Calculated properties

InAl3P4 [P-43m], interstitial Ni, an ordered alloy / r2SCAN / Bader charge of the Ni atom in charge state +2: 0.39 e / Bader charge of the Ni atom in charge state +1: 0.12 e / Bader charge of the Ni atom in charge state 0: -0.14 e
Ni(111) (one adatom), added Ni atom (originally bonded to 3 Ni) carrying 4 CO, 1.30 nm² supercell / r2SCAN+rVV10 (remark: a state may be metastable) / atoms-in-molecules (AIM) Bader charge of Ni: 0.47 e / total ligand charge by Bader partitioning: -1.19 e / outward relaxation of the Ni atom: 0.25 Å / shortest Ni-surface bond distance, d_min: 2.43 Å / no. of Ni-surface bonds left: 3
Mg3CdTe4 [P-43m], Ni on Mg's site, an ordered alloy / r2SCAN+rVV10 / Bader charge of the Ni atom in charge state +1: 0.45 e / Bader charge of the Ni atom in charge state 0: 0.50 e / Bader charge of the Ni atom in charge state -1: 0.27 e
t-HfO2, Ni at the Hf position (Ni_{Hf}) / r2SCAN / Bader charge of the Ni atom in charge state +6: 1.64 e / Bader charge of the Ni atom in charge state +5: 1.63 e / Bader charge of the Ni atom in charge state +4: 1.63 e / Bader charge of the Ni atom in charge state -1: 1.56 e / Bader charge of the Ni atom in charge state -2: 1.33 e / Bader charge of the Ni atom in charge state -3: 0.73 e